{"compound": "monoclinic C16H18FN", "space_group": "C2, monoclinic", "method": "r²SCAN+rVV10", "nearest neighbours (C–H) [Å]": 1.08, "nearest neighbours (C–N) [Å]": 1.29, "nearest neighbours (C–C) [Å]": 1.35, "nearest neighbours (C–F) [Å]": 1.35}